polar Pca2₁ Hf$_{0.5}$Zr$_{0.5}$O$_2$ containing Gd on 12.5% of cation sites together with compensating O-site vacancies on 3.12% of O sites ((001) film, biaxial strain ε = 0%, one quasi-random cation arrangement in a Hf$_{14}$Zr$_{14}$Gd$_4$O$_{62}$ cell) was studied in r²SCAN+rVV10, where its Q$_{Bader}$(Gd), mean equals 2.21 e, its Q$_{Bader}$(Hf), mean equals 2.72 e, its Q$_{Bader}$(Zr), mean equals 2.68 e and its Q$_{Bader}$(O), mean equals -1.36 e.
Within r²SCAN+rVV10, polar orthorhombic (Pca21) Hf0.5Zr0.5O2 with Gd on 6.25% of the cation sites and compensating vacancies on 1.56% of the O sites (clamped to the polar phase's (111) plane at +3% biaxial strain, in its own lowest orientation, one quasi-random Hf15Zr15Gd2O63 cell) is found to have a Q$_{Bader}$(Gd), mean of 2.21 e, a Q$_{Bader}$(Hf), mean of 2.73 e, a Q$_{Bader}$(Zr), mean of 2.69 e and a Q$_{Bader}$(O), mean of -1.36 e.
monoclinic ZrO$_2$, space group P21/c, doped with gadolinium (6.25% of cation sites) and containing 1.56% compensating oxygen vacancies (in-plane lattice fixed to the polar phase's (001) plane at +1% biaxial strain, most stable orientation of this phase, one Zr$_{30}$Gd$_2$O$_{63}$ special quasirandom structure) was studied in r²SCAN+rVV10, where its Q$_{Bader}$(Gd), mean equals 2.20 e, its Q$_{Bader}$(Zr), mean equals 2.68 e and its Q$_{Bader}$(O), mean equals -1.34 e.
Within r²SCAN+rVV10, P21/c ZrO$_2$ with 12.5% of the cations replaced by Gd and 12.5% by Ta (zero pressure, one Zr$_{24}$Gd$_4$Ta$_4$O$_{64}$ SQS) is found to have a Q$_{Bader}$(Gd), mean of 2.19 e, a Q$_{Bader}$(Zr), mean of 2.68 e, a Q$_{Bader}$(Ta), mean of 3.03 e and a Q$_{Bader}$(O), mean of -1.33 e.
P42/nmc HfO$_2$ containing 6.25 cation% Gd, 3.12 cation% Ti and compensating vacancies on 1.56% of O sites (zero pressure, one Hf$_{29}$Gd$_2$TiO$_{63}$ SQS) was studied in r²SCAN+rVV10, where its Q$_{Bader}$(Gd), mean equals 2.22 e, its Q$_{Bader}$(Hf), mean equals 2.74 e, its Q$_{Bader}$(Ti), mean equals 2.32 e and its Q$_{Bader}$(O), mean equals -1.37 e.
(Gd, Nb):HfO$_2$, antipolar orthorhombic Pbca, Gd/(all cations) = 12.5%, Nb/(all cations) = 12.5% (zero pressure, one Hf$_{24}$Gd$_4$Nb$_4$O$_{64}$ SQS) was studied in r²SCAN+rVV10, where its Q$_{Bader}$(Gd), mean equals 2.20 e, its Q$_{Bader}$(Hf), mean equals 2.73 e, its Q$_{Bader}$(Nb), mean equals 2.87 e and its Q$_{Bader}$(O), mean equals -1.34 e.